Calculated properties

HSE06 gives Ta2WSe2Te4 [P3m1] a density of electronic states g(E) within roughly 0.4 eV on either side of the Fermi level of 0.446 states/eV per atom.

r²SCAN gives the (010) surface of NiCu2Al2 [Cm] (5.3 Å film) (remark: doubtful) a density of electronic states g(E) within roughly 0.2 eV on either side of the Fermi level of 0.364 states/eV per atom.

r²SCAN predicts that a neutral vacant La site in LaMn2Al2C [P4/mmm] (24-atom cell) has a mean outward displacement of first-shell atoms from the defect site of -0.063 angstrom and a displacement d_max of the most displaced host atom of 0.377 angstrom.

r²SCAN gives Hf3NbCN2(010) [Imm2] (4.5 Å film) a vacuum work function of 2.92 eV.